| Compound | Symmetry | Case | Functional | Remark | Result |
|---|---|---|---|---|---|
| zinc-blende gallium arsenide | #216 | defect pair of an interstitial hydrogen atom and tin replacing gallium, charge +1, spin 1/2, about C3v symmetry, nucleus: H with 1 As at 1.56 Å, part of the defect, 4.51 Å from the atom with the most spin | DD-PBE0 on HSE06 geometries | this charge is never the stable one | A_iso(¹H) 252 MHz; ¹H anisotropic hyperfine constant b (A∥ = a + 2b) -0.29 MHz; spin density integrated over the atom's Voronoi cell 0.122 electrons |
| Se substituted for the threefold-coordinated N of a dangling bond backed by three Ga, near the interface of SiO2 with the polar faces of Al0.25Ga0.75N | - | distance from interface 2 1.1 Å, within Al0.25Ga0.75N, (000-1) N-face in contact with SiO2 | HISS | one site in one model; the defect moves or rebonds away from this site; the same calculation in HSE06 missed its lab check | trap energy E_T − E_V for the +2/0 transition, with respect to the Al0.25Ga0.75N valence band 1.65 eV |
| boundary diffusion of Sc in hcp Ru along the (10-12)[1-210] symmetric tilt boundary | - | - | DFT (PBEsol) | the same calculation in r2SCAN missed its lab check | relative energy of substitutional Sc, referenced to the most stable Sc state there 0.00 eV; energy of the Sc_Ru–v_Ru pair above the most favourable Sc configuration there 1.32 eV |
| a-Al2O3 on a-In3GaZn2O8 | - | O atom (bonded to 2 Al at 1.84 to 2.01 Å and 2 In at 2.06 to 2.29 Å; 4.4 Å from the defect's centre; 0.6 Å into the amorphous In3GaZn2O8 from the interface) at an O vacancy (charge +2; 1.2 Å into the amorphous Al2O3 from the interface) in a stack | r2SCAN ΔSCF on HSE06 geometries | atoms' shifts narrowly missed their lab check; one small model of the interface; includes a wider rearrangement of the stack | core-level shift (CLS) of O 1s from its mean binding energy inside the pristine (defect-free) amorphous In3GaZn2O8 0.89 eV |
| copper | #225 | ordered Mo-for-Cu substitution (1 per 16 Cu sites), Cu15Mo, no net charge, symmetry Im-3m, stretched along [110], other stresses zero | r2SCAN meta-GGA | run without spin, though a magnetic state lies lower at the highest stress | volumetric strain at a tensile strain of 1% 0.3 %; volumetric strain at a tensile strain of 2.5% 0.6 %; volumetric strain at a tensile strain of 5% 1.1 %; volumetric strain at a tensile strain of 6.2% 1.2 %; volumetric strain at a tensile strain of 6.9% 1.2 %; volumetric strain at a tensile strain of 7.5% 1.2 % |
| single Pt adatom at a type-A step edge (square microfacet) of Rh(111) | - | - | transition-state theory on r2SCAN+rVV10 with PBEsol's prefactor | this method missed its lab check on barriers; the slab's magnetism may be an artefact | hopping rate per path for step descent at 25 °C 1200 s⁻¹; hopping rate per path for step descent at 100 °C 83000 s⁻¹; hopping rate per path for step descent at 250 °C 9.9e+06 s⁻¹; hopping rate per path for step descent at 400 °C 1.4e+08 s⁻¹ |
| GaAl3P4 | P-43m | Se on P's site, an ordered alloy, in the growth that favours it most, with chemical potentials relative to the elements of -1.38 eV for Se and -1.04 eV for P | r2SCAN with HSE06 band edges + a hydrogenic model with r2SCAN's band mass | not checked against measurements | defect formation energy ΔH_D,q (q = 0, E_F = E_V) 1.04 eV |
| bare (0001) face of beta-Si3N4 | - | C atom (in C4H9Si; bonded to 3 H and Si) of reacted SiMe4 (split into C4H9Si (on Si) and 3 × H (on N)), θ = 0.67 nm⁻² | PBEsol ΔSCF on r2SCAN+rVV10 geometries | not checked against measurements; the surface is metastable, as it has a lower form; other products may be lower | core-level C 1s binding-energy shift (relative to C bonded to 3 H and Si in gaseous SiMe4) 0.12 eV |
| fluorinated m-HfO2(-111) slab with 18.3 F atoms per nm² of surface | - | Hf atom (bonded to 3 N and 5 C, and to F of the surface) of intact adsorbed HfCp(NMe2)3, θ = 0.76 nm⁻² | PBEsol ΔSCF on r2SCAN+rVV10 geometries | its lab check passed, but had no case like this; the surface is metastable, as it has a lower form; its calibration, in a metal, may not carry over; a bond of the surface opens; less sure for a transition metal in a compound | Hf 4f7/2 BE (vs. E_vac of the adsorbate-free surface, one-point calibration to experiment) 22.16 eV |
| copper dialuminide | #140 | In randomly substituted for Al, 6.2 defects per 100 lattice sites, i.e. 9% of the Al sublattice | DFT (PBEsol) | - | minimum In–In nearest-neighbor distance 2.89 Å; d_min(In–Cu) 2.60 Å; d_min(In–Al) 2.77 Å; minimum Cu–Cu nearest-neighbor distance 2.40 Å; d_min(Cu–Al) 2.48 Å; minimum Al–Al nearest-neighbor distance 2.66 Å |
| first intermediate in the aqueous cleavage of the Si-H bond of Si(SiH3)F2-H (a cluster model of silicon) by acid hydrolysis with H3O⁺ | - | 3 further explicit waters, etchant at 1 mol/L, associative path; at this point: adduct | B3LYP-D4/C-PCM | - | distance between the central Si and the leaving H 1.472 Å; d(Si–O) of the new bond 2.193 Å; angle between the newly formed bond and the leaving-group bond 80 degrees |
| the aqueous cleavage of the Si-Si bond of Si(SiH3)2F-SiH3 (a cluster model of silicon) by water (helped by NH3) | - | 3 further explicit waters, etchant at 1 mol/L, associative path | LC-ωPBE-D3(BJ)/SMD//B3LYP-D4 | this method missed its lab check; in ωB97M-V/SMD it lies below a neighboring minimum, so is no barrier from that side | ΔG‡ for H transfer via TS3 measured from the separated reactants at 25 °C 54.0 kJ/mol |
| bilayer of α-In2Se3-type Al2Se3 (fourfold side down) sliding from AbBcA BcCaB to AbBcA CaAbC stacking | - | stacking sequence read from the bottom up, capital letters denote anions | r2SCAN+rVV10 | not checked against measurements | absolute value of the vacuum potential step across an isolated α-In2Se3-type Al2Se3 layer held at this lattice 1.949 V |
| otherwise clean Si(001)-2×1 | - | reaction SiCl2* → SiCl* + Cl* (decomposition of an adsorbed fragment; the group's Cl moves to a surface Si atom that is bonded to its site) bridging neighbouring atoms of two dimers in one row (Si and Si), 2.36 nm² cell | transition-state theory on rev-vdW-DF2//r2SCAN+rVV10 | r2SCAN+rVV10 missed its lab check on barriers; a state with two lone dangling bonds may have a lower, spin-polarized form | log10(k/s⁻¹) at 400 °C 10.5; log10(k/s⁻¹) at 600 °C 11.0; log10(k/s⁻¹) at 800 °C 11.2; log10(k/s⁻¹) at 1000 °C 11.4 |
| N vacancy with added H and F near the interface of Al2O3 on GaN(0001) | - | distance from interface 1 1.5 Å, within GaN, (0001) Ga-face in contact with Al2O3 | HSE06 hybrid DFT | one site in one model | net spin magnetic moment in charge state +1 0.00 Bohr magnetons |
| rutile (titanium dioxide) | - | tantalum replacing titanium, charge 0, spin 1/2, about C2v symmetry, nucleus: Ti with 6 O at 1.86 to 2.03 Å, 2.86 Å from the atom with the most spin, the lower in isotropic coupling's size of 2 such | PBEsol on HSE06 geometries | hardly checked against measurements for such a metal; the defect's images may have set the spin's place; much of the isotropic part may be the PAW potential's error; the orbital term is left out, and may be large | isotropic hyperfine parameter a for ⁴⁷Ti 3.57 MHz |
| (101)-oriented α-cristobalite SiO2 with 4.9 × 10¹⁴ surface NH2 groups/cm² | - | Hf atom (bonded to 4 Cl, and to N and O of the surface) of intact adsorbed HfCl4, θ = 0.61 nm⁻² | r2SCAN ΔSCF on r2SCAN+rVV10 geometries | its lab check passed, but had no case like this; one of several forms of this termination; the surface is metastable, as it has a lower form; its calibration, in a metal, may not carry over; less sure for a transition metal in a compound | Hf 4f7/2 BE (vs. E_vac of the adsorbate-free surface, one-point calibration to experiment) 21.86 eV |
| amorphous InGaZnO_x (In/Ga/Zn molar ratio 2/3/1) | - | O atom (bonded to 1 In and 2 Ga at 1.83 to 2.16 Å), no defects, quench #5 | HSE06 on r2SCAN geometries | such values missed their lab check; a learned potential made the glass | C_Q(¹⁷O) 4.72 MHz |
| Sn-O bond breaking by HF2⁻(aq) in SnO2 modeled as a Sn(OH)3-OSn(OH)3 cluster | - | 3 additional explicit H₂O, etchant at 1 mol L⁻¹, path starting with binding of the new group at the metal center | LC-ωPBE-D3(BJ)/SMD//B3LYP-D4 | this method missed its lab check; includes the metal's uptake of water; the metal may hold too few waters; forms with a further bridge, which can be much lower, were left out | Gibbs energy change ΔG for forming the prereaction complex from the separated reactants at 25 °C -83.4 kJ/mol; free energy of TS1 (Sn–F formation with H transfer) relative to the isolated reactants at 25 °C -64.7 kJ/mol; G(first intermediate) − G(separated reactants) at 25 °C (intermediate with the bond intact and a new non-water group on the metal) -111.0 kJ/mol; Gibbs free energy change ΔG on going from the separated reactants to the second TS (Sn–F bond formation) at 25 °C -77.3 kJ/mol; G(INT2) − G(separated reactants) at 25 °C (bond intact, new non-aqua ligand on the metal) -147.9 kJ/mol; G(TS3, Sn-O breaking) − ΣG(isolated reactants) at 25 °C -91.4 kJ/mol |
| a-In-Ga-O (cation ratio In:Ga = 1:1) | - | O atom (bonded to 2 In and 2 Ga; 2.74 Å from the defect) at interstitial H (charge -1; as a hydroxyl; nearest metals Ga at 2.3 Å, Ga at 2.6 Å, In at 2.6 Å, Ga at 2.6 Å and In at 2.7 Å) | LAK on r2SCAN geometries | such values missed their lab check; a learned potential made the glass; metals trap two of the electrons, and in HSE06 such forms are almost never as stable as charge +1; includes a lasting rearrangement of the glass | C_Q(¹⁷O) -1.73 MHz |
| wurtzite AlN | P63mc | vacancy of Al next to a vacancy of N, net spin 1 μB at charge +3 and 0 μB at charge +2, in a metastable form at charge +2 | HSE06 hybrid DFT | the spin is unsure; may be a broken-symmetry spin state | trap level E_t − E_v (3+/2+) 0.46 eV; trap depth E_c − E_t (3+/2+) 5.14 eV |
| amorphous InGaZnO_x (In/Ga/Zn molar ratio 10/1/1) | - | O atom (bonded to 4 In; 3.23 Å from the defect) at an O vacancy holding two H (charge 0; as two H on metals; the missing O was bonded to 3 In and 1 Ga; nearest metals Ga at 1.8 Å, In at 2.3 Å, In at 2.4 Å, In at 2.5 Å and In at 3.6 Å) | r2SCAN meta-GGA | such values missed their lab check; a learned potential made the glass; includes a lasting rearrangement of the glass | C_Q(¹⁷O) -0.82 MHz; EFG asymmetry parameter η 0.35 |
| β-gallium oxide | #12 | gold replacing gallium, octahedral Ga position, charge q = 0, defect density 1e20 cm⁻³, isotropic average | r2SCAN + T-matrix and Boltzmann transport | this method missed its lab check | κ_lat at 300 K with the defects modeled as pure mass disorder 15.4 W/mK; lattice thermal conductivity κ_L at 300 K including only the force-constant perturbation of the defect 16.8 W/mK |
| clean wurtzite ZnO(10-10) | - | ordered monolayer of the carboxylic acid C12H24O2 (R-COOH → RCOO* + H*, R = undecyl, H* on a surface anion), Γ = 4.47 molecules nm⁻², 3/cell | rev-vdW-DF2 | not checked against measurements | grafting energy per molecule from the vapour onto the ungrafted surface (favourable when negative) -2.78 eV; reaction energy per unit area relative to the uncoated surface and gas-phase molecules (negative = favorable) -12.4 eV/nm² |
| surface-hydroxylated m-ZrO2(-111) (4.5 OH_br/nm²) | - | C atom (in C6H6N; bonded to H and 2 C, and to Zr of the surface) of the adsorbed product of the step OH* + aniline → NHPh* + H2O, θ = 0.75 nm⁻² | r2SCAN ΔSCF on r2SCAN+rVV10 geometries | not checked against measurements; the product may have lower forms | core-level C 1s binding-energy shift (relative to C bonded to H and 2 C in gaseous aniline, C-C 1.39 to 1.40 Å) -1.40 eV; initial-state part of the C 1s shift (relative to C bonded to H and 2 C in gaseous aniline, C-C 1.39 to 1.40 Å) -0.05 eV; final-state (screening) part of the C 1s shift (relative to C bonded to H and 2 C in gaseous aniline, C-C 1.39 to 1.40 Å) -1.35 eV |
| cubic yttrium oxide | - | defect pair of a vacant oxygen site and calcium replacing yttrium, charge 0, spin 1/2, on the Y site with 6 O at a mean 2.28 Å, about C1 symmetry, nucleus: Ca with 5 O at 2.27 to 2.36 Å, part of the defect, 4.22 Å from the atom with the most spin | r2SCAN on HSE06 geometries | the isotropic part lacks core polarization | ⁴³Ca Fermi-contact hyperfine constant -20.9 MHz; anisotropic ⁴³Ca hyperfine constant b (A∥ = a + 2b) -2.55 MHz |
| a-In-Zn-O (cation ratio In:Zn = 2:1) | - | Zn atom (bonded to 4 O; 3.49 Å from the defect) at interstitial H (charge +1; as a hydroxyl; nearest metals Zn at 2.4 Å, In at 2.6 Å, In at 2.8 Å, In at 2.8 Å and In at 3.4 Å) | HSE06 on r2SCAN geometries | such values missed their lab check; a learned potential made the glass; includes a lasting rearrangement of the glass | C_Q (e²qQ/h) of ⁶⁷Zn 25.4 MHz |
| α-Al2O3 | R-3c | Zr on Al's site next to interstitial H, charge -2, spin 1, about C3 symmetry, nucleus: Al with 6 O at 1.83 to 2.02 Å, 3.44 Å from the atom with the most spin, mean of 3 alike | HSE06 hybrid DFT | the isotropic part lacks core polarization | principal ²⁷Al hyperfine coupling of smallest magnitude 5.06 MHz; aluminum-27 A-tensor principal value ranked second by magnitude 5.38 MHz; largest-magnitude principal component of A(²⁷Al) 6.76 MHz |
| gas-phase dissociative ionization e⁻ + AsMe2(NEt2) → AsMe2 + NEt2⁺ (rearranged) + 2 e⁻ | - | - | B2GP-PLYP-D3(BJ)//ωB97X-D3(BJ) | not checked against measurements | thermochemical threshold E_th(0 K) 7.45 eV |
| indium phosphide | #216 | V_In at the In core of the Lomer edge dislocation, Burgers vector 1/2⟨110⟩, line along ⟨110⟩, glide plane (001), core structure: 5/7 ring, one defect per 16.7 Å of line | r2SCAN meta-GGA | this method missed its lab check in Si; may be much too strong, as the cell's other dislocations add to the shear; includes the potential of a charged line, which depends on the cell; the crystal between the cell's cores is strongly sheared; a neighbour fills the vacancy at the core or in the bulk | dislocation binding energy for a Fermi level 0.37 eV above the valence band maximum, positive if attractive 2.34 eV; dislocation binding energy for a Fermi level 0.61 eV above the valence band maximum, positive if attractive 2.34 eV |
| the gas-phase silylation ReF6 + Si2Cl6 → Re(SiCl3)F5 + SiCl3F | - | - | r2SCAN-D4//ωB97X-D3(BJ) | not checked against measurements; strong spin-orbit coupling is left out | heat of reaction ΔH at 298 K -60.6 kJ/mol |
| cuprite cuprous oxide | - | defect pair of a vacant copper site and chlorine replacing oxygen, ground-state configuration in each charge state | HSE06 hybrid DFT | the supercell may bias an open shell's anisotropy; not checked against measurements | thermodynamic transition level ε(0/-1) relative to the valence band maximum at a hydrostatic volumetric strain of -1.5% 1.963 eV |